Calculations on the gas-phase reaction Ga(OtBu)3 + H2O → Ga(OH)(OtBu)2 + tBuOH with ωB97M-V//PBE0-D3(BJ) (remark: not checked against measurements) yield a reaction enthalpy at 298 K of 6.2 kJ mol⁻¹, a ΔrG (298 K, 1 bar) of -8 kJ mol⁻¹, a ΔrG (500 K, 1 bar) of -19 kJ mol⁻¹ and a ΔrG (700 K, 1 bar) of -31 kJ mol⁻¹.
With PW6B95-D3(BJ)//ωB97X-D3(BJ), we obtain for Co(CO)2(NO) + CH4 → CoH(CH3)(CO)2(NO) (gas phase, oxidative addition) (remark: the same calculation in ωB97M-V missed its lab check on transition metals' reaction enthalpies; spin-contaminated; a species has a lower, rearranged form; the path may end in a higher isomer of the product) an enthalpy of reaction at 298 K of 103.7 kJ mol⁻¹.
With PW6B95-D3(BJ)//ωB97X-D3(BJ), we obtain for the gas-phase reaction WCl5 + Si(OCH3)(OSiH3)3 → W(CH3O)Cl4 + SiCl(OSiH3)3 (second reactant: a molecular model of a methoxy group; surface modeled: silica) (remark: not checked against measurements; strong spin-orbit coupling is left out) an enthalpy of reaction at 298 K of -23.1 kJ mol⁻¹.
Calculations on the gas-phase abstraction RhCl(CO)2 + SiCl3 → Rh(CO)2 + SiCl4 with CCSD(T)//ωB97X-D3(BJ) (remark: the same calculation in ωB97M-V missed its lab check on transition metals' reaction enthalpies) yield an enthalpy of reaction at 298 K of -80.6 kJ mol⁻¹.
Calculations on the gas-phase ligand exchange Ru(EtCp)2 + AlCl3 → Ru(EtCp)Cl + Al(EtCp)Cl2 with ωB97M-V//ωB97X-D3(BJ) (remark: not checked against measurements) yield an enthalpy of reaction at 298 K of 239.9 kJ mol⁻¹, a free enthalpy of reaction ΔrG at 100 °C and 1 bar of 222.4 kJ mol⁻¹, a free enthalpy of reaction ΔrG at 200 °C and 1 bar of 218.2 kJ mol⁻¹, a free enthalpy of reaction ΔrG at 300 °C and 1 bar of 214.0 kJ mol⁻¹ and a free enthalpy of reaction ΔrG at 400 °C and 1 bar of 209.8 kJ mol⁻¹.
Calculations on the gas-phase reaction SiCl3OCH(CH3)2 → SiCl3OCHCH3 + CH3 with PBE0-D3(BJ) (remark: not checked against measurements) yield a reaction enthalpy at 298 K of 359.7 kJ mol⁻¹ and a reaction entropy at 298 K and 1 bar of 187 J/(mol K).
With r²SCAN-D4//ωB97X-D3(BJ), we obtain for gas-phase abstraction from AlCl3 by atomic hydrogen to form AlCl2 and HCl an enthalpy of reaction at 298 K of 47.9 kJ mol⁻¹.
With PW6B95-D3(BJ)//ωB97X-D3(BJ), we obtain for the gas-phase ligand exchange AlH(CH3)2 + SiH2I2 → Al(CH3)2I + SiH3I (remark: not checked against measurements) an enthalpy of reaction at 298 K of -82.5 kJ mol⁻¹.
Calculations on the gas-phase reaction Ni(CH2CHCH2)Cp → NiHCp + CH2CCH2 with ωB97M(2)//PBE0-D3(BJ) (remark: not checked against measurements; far from the other functionals) yield a reaction enthalpy at 298 K of 388.1 kJ mol⁻¹.
Calculations on the bimolecular gas-phase addition step HCHO + OsO4 → OsO2(HCOO)(OH) with CCSD(T)//ωB97X-D3(BJ) (remark: not checked against measurements) yield an enthalpy of reaction at 298 K of -126.7 kJ mol⁻¹.
With PBE0-D3(BJ), we obtain for the gas-phase reaction Be(NEt2)2 → Be(NHEt)(NEt2) + C2H4 (remark: not checked against measurements) a reaction enthalpy at 298 K of 90.6 kJ mol⁻¹ and a reaction entropy at 298 K and 1 bar of 159 J/(mol K).
Calculations on the ligand redistribution MoOF4(g) + Si2H6(g) → MoH(O)F3(g) + SiH3SiH2F(g) with PBE0-D3(BJ)//ωB97X-D3(BJ) (remark: not checked against measurements) yield an enthalpy of reaction at 298 K of -0.1 kJ mol⁻¹.